Crystal	Symmetry	System	Method	Remark	Result
trigonal HfCrTiN3	#156	-	SCAN	not the ground state	D(E) averaged from about 0.2 eV below to about 0.2 eV above EF 0.310 states/eV per atom; spin polarization near the Fermi level -11.68 %; max. atomic spin moment ms 2.326 μ_B
Zr2TaNbS4Se4	-	two-dimensional crystal, strained -0.75% along both in-plane axes	r2SCAN	doubtful	D(E) averaged from about 0.2 eV below to about 0.2 eV above EF 0.443 states/eV per atom
tetragonal Sr2FeO2Br2	#139	-	PBE+D3(BJ)	-	D(E) averaged from about 0.2 eV below to about 0.2 eV above EF 0.267 states/eV per atom; spin polarization near the Fermi level -72.50 %; max. atomic spin moment ms 3.171 μ_B
orthorhombic AuGaH4	#65	-	rev-vdW-DF2	-	D(E) averaged from about 0.2 eV below to about 0.2 eV above EF 0.009 states/eV per atom